When In substituting for Ge in LaAuGe (space group P-6m2) (1 in 12) is calculated with PBEsol, the density of states within about 0.4 eV of the Fermi energy is 0.626 states/eV per atom. We ran r2SCAN+D3(BJ) on Ba3ZrRu2O9 (space group P63/mmc) and found that its density of states within about 0.4 eV of the Fermi energy is 0.460 states/eV per atom.